Calculated properties

Zr3AlN [Cmcm]; r2SCAN; ρ: 5.97 g/cm³; formation energy with respect to competing phases: -46 meV/atom; E_coh: 6.19 eV atom⁻¹; total density of states (TDOS) at E_F: 0.51 per eV per atom
Ni3K2Se4 [Fmmm]; HSE06; computed direct gap E_g^dir: 1.90 eV
Mg3SbAs [P2_1/m]; r²SCAN+rVV10; computed E_g: 1.03 eV
half-Heusler BiPdLu; r²SCAN+rVV10; ρ: 11.47 g/cm³; formation energy with respect to competing phases: -140 meV/atom; E_coh: 4.82 eV atom⁻¹; total density of states (TDOS) at E_F: 0.01 per eV per atom
UBN2 [P2_1/m]; the learned potential PET-OMATPES; ΔE_MLIP (lowest alternative structure found minus the crystal, each at its MLIP-relaxed geometry): -8 meV/atom
NiFeC2N4 [P-6m2]; r²SCAN+rVV10; cell volume per atom: 9.9 A^3/atom
Mg4Mn5As6O24 [C2], element: Mg; r²SCAN+U; mean binding energy of magnesium in the compound: 6.84 eV atom⁻¹; average voltage for complete magnesium deintercalation: 3.42 V; Mg-induced volumetric strain with respect to the empty framework: 13.0 %; energy above the convex hull of competing phases for the host emptied of all magnesium: 109 meV/atom; average voltage for full Mg extraction: 3.42 V
LuSF [P4/nmm]; r²SCANh; E_form: -3.27 eV atom⁻¹
Ga2Os [Fddd]; r2SCAN; ρ: 12.91 g/cm³; E_coh: 4.80 eV atom⁻¹
CoLi2OSe [Pmc2_1]; r2SCAN; cell volume per atom: 12.3 A^3/atom
AuHf3 [Pm-3n]; PBE; E_form: -0.28 eV atom⁻¹
Ni2KO3 [R-3m]; r²SCAN+rVV10 (remark: the magnetic order is undecided); magnetic moment per atom: 0.00 μB per atom
Nb2LiCsO6 [P-3]; r²SCAN+rVV10; G: 25 GPa; modulus of elasticity: 65 GPa
MoCr3Li4O8 [C2]; HSE06; E_form: -2.21 eV atom⁻¹
CoAgF5 [C2/c]; r2SCAN; maximum local magnetic moment: 2.95 μB; saturation magnetization: 0.00 T; energy gain of the FM state over the most stable alternative spin configuration: -34 meV per magnetic atom
Au2HgSeS [P3_1]; r²SCAN+rVV10; magnetic moment per atom: 0.00 μB per atom
Fe7Na2F18 [P1]; r²SCAN+U; E_form: -2.61 eV atom⁻¹
CrNaCs2F5 [P4/mmm]; r2SCAN; cell volume per atom: 18.8 A^3/atom
RbBiMgPdO6 [P312]; PBEsol, Reuss's bound at 300 K; PBEsol Reuss bulk modulus K_R at 300 K: 33.7 GPa
InK2IO6 [Fm-3m]; PBE; magnetic moment per atom: 0.00 μB per atom
NiSr2H2O2 [Fmmm]; r2SCAN; ρ: 4.20 g/cm³; formation energy with respect to competing phases: 170 meV/atom; E_coh: 4.22 eV atom⁻¹
CaNiSi2O6 [C2/c]; a test of r²SCAN+U's magnetic order (no splitting calculated); mean AM spin splitting at the HSE06 level: 0.000 eV
CoMnO4H [Pc]; r²SCAN+U; cell volume per atom: 7.9 A^3/atom
Lu2NCl3 [P2_1/m]; HSE06; computed E_g: 4.46 eV
Ir2CaP2 [P3_121]; PBE; computed E_g: 0.41 eV
TlLiSe2 [I-42d]; PBE; ρ: 5.44 g/cm³; formation energy with respect to competing phases: -2 meV/atom; E_coh: 2.84 eV atom⁻¹
SnNi5Te2 [I4/mmm]; PBE; cell volume per atom: 17.9 A^3/atom
perovskite cerium scandate; r²SCAN+U; ρ: 5.89 g/cm³; formation energy with respect to competing phases: -34 meV/atom
Cr5Sr4O9 [Cmmm]; r2SCAN; magnetic moment per atom: 0.00 μB per atom
Pt2TeSe3 [P3m1]; r2SCAN; computed E_g: 0.18 eV
OsReW2B2 [Fmm2]; r2SCAN; bulk modulus B: 374 GPa
SnCs2S2 [C2/m]; r2SCAN; cell volume per atom: 42.1 A^3/atom